## Pt4Tl2Bi3Br3, sheet
vdW-DF-cx results
remark: doubtful
ionization potential: 5.13 eV

## In2SeS, 2D sheet
DFT (PBE) results
remark: doubtful
ionization potential: 6.09 eV